First-principles data

| Crystal | Symmetry | Theory | Remark | ΔE_mix vs. P2/m VSn2TaSe8 and P2/m VSn2TaTe8 [meV/atom] |
|---|---|---|---|---|
| VSn2TaTe5Se3 | Pm | PET-OMat-S (machine-learned potential) | doubtful: it includes the strain energy of another functional's geometry | 7.201 |